DFT results

| Compound | Space group | Functional | Remark | Mixing energy relative to ScPt2Ag and ScCo2Ag in the P4/mmm structure [meV atom⁻¹] |
|---|---|---|---|---|
| orthorhombic Sc2CoPt3Ag2 | Fmmm, no. 69 | PET-OMat-S (machine-learned potential) | doubtful: the cell and its end members may not have kept one structure | 3.396 |